[r²SCAN] LiInSe2 (space group R-3m): QTAIM atomic charge q(Se) = -1.09 e
[r²SCAN] As1 Li1 Se2 (space group R-3, no. 148): QTAIM atomic charge q(Se) = -0.72 e